Formula & Symmetry & Case & Theory & Remark & Result \\
\hline
VSi2 & P6_222, No. 180 & unsupported 0.41-nm-thick nanosheet with (10-11) faces, made, 9-layer slab, Si-terminated on both sides, outermost Si–Si interlayer spacing 0.60 Å before relaxation & RPBE on rescaled r2SCAN geometries & this method missed its lab check on elements' work functions & electron work function 4.80 eV \\
TiAl & P4/mmm & free-standing 1.28 nm diameter [100] nanowire, indices of the four-atom cell, 32 atoms per repeat, as Al16Ti16 & PBEsol on rescaled r2SCAN geometries & this method missed its lab check on elements' work functions & electron work function 3.81 eV \\
TiN & Fm-3m, No. 225 & unsupported 1.06-nm-thick nanosheet with (100) faces, made, 5 atomic layers thick, top surface covered by an ordered hydrogen overlayer at 5.6 atoms nm⁻² & PBEsol on rescaled r2SCAN geometries & this method missed its lab check on elements' work functions & average work function of the top and bottom surfaces 4.23 eV \\
initially bare Mo(211), after adsorbing 16.5 N per nm² & - & 0.97 nm² cell & RPBE//r2SCAN+rVV10 & a rebuilt layer, which a real surface needn't reach; its electronic state is in doubt; r2SCAN+rVV10 missed its lab check on level shifts; r2SCAN+rVV10's magnetism here may be an artefact & E_vac − EF 4.48 eV; work-function difference, modified minus unmodified surface 0.55 eV \\
TaN & Fm-3m, No. 225 & unsupported 1.14-nm-thick nanosheet with (111) faces, made, 9-atomic-layer slab with two Ta-terminated surfaces & PBEsol on rescaled r2SCAN geometries & this method missed its lab check on elements' work functions & electron work function 5.01 eV \\
Al3Ti & I4/mmm, No. 139 & unsupported 1.83-nm-thick nanosheet with (101) faces, made, D0_22, 21-layer slab, both surfaces Al-terminated, cleavage plane 0.87 Å above the next Al plane & RPBE on rescaled r2SCAN geometries & this method missed its lab check on elements' work functions & electron work function 3.96 eV \\
Re & P6_3/mmc, No. 194 & unsupported 0.72-nm-thick nanosheet with (10-10) faces, made, 6-atomic-layer slab, Re-terminated on both sides with an unrelaxed first interlayer spacing of 0.80 Å & RPBE on rescaled r2SCAN geometries & this method missed its lab check on elements' work functions & electron work function 4.53 eV \\
AlF adlayer on the Al-terminated Ni2Al3(10-11) surface & - & slab area 1.21 × 10⁻¹⁴ cm² per cell & rev-vdW-DF2 & - & work function of the adsorbate-covered surface at 0.8 per nm² 4.71 eV; average Bader charge per adsorbate at a coverage of 0.8 nm⁻² -0.16 e; work function of the adsorbate-covered surface at 8.3 per nm² 4.55 eV; average Bader charge per adsorbate at a coverage of 8.3 nm⁻² -0.11 e; work function of the adsorbate-covered surface at 10.8 per nm² 4.38 eV; average Bader charge per adsorbate at a coverage of 10.8 nm⁻² -0.07 e \\